First-principles data

When HfVSe4 (space group P2/m) (under biaxial strain of -1.5% in the (100) plane) is calculated with DFT-PBEsol (remark: doubtful: the average over energy may be far from the value at the Fermi level itself, and can even change the other way), the density of states within about 0.2 eV of the Fermi energy is 0.452 states/eV per atom and the spin polarization near E_F is 60.83 %.

When GeSi2C2 (space group R3m) (+1.6% biaxial strain in the (0001) plane, other dimensions held) is calculated with DFT-PBEsol, the avg. NN distance r_NN is 1.975 Å, the smallest first-neighbour distance of silicon is 1.888 Å and the longest Si bond length in the first coordination shell is 2.375 Å.